DFT results

compound & case & theory & remark & binding energy (positive if bound) relative to 2 separate atoms of interstitial H 3.2 Å into the amorphous SiO2 (Fermi level at the CBM of monoclinic HfO2) [eV] \\
\hline
V_O–2H complex near the interface of m-HfO$_2$(001) on a-SiO$_2$ & 6.2 Å into the amorphous SiO2 from interface 1 & HSE06 & one site in one model; not checked against measurements & 0.46 \\